[HSE06 hybrid DFT] MgScZr2 in P4mm: computed band gap Eg = 0.0 eV
[HSE06 hybrid DFT] orthorhombic GaAl3PAs3 in Amm2, (001) biaxial strain, ε = -3%: computed band gap Eg = 1.8 eV
[DFT (PBEsol)] MgTiGa6 in P4/mmm: compression modulus = 80 GPa
[HISS+SOC] As4Se5 in P21/m: computed band gap Eg = 1.9 eV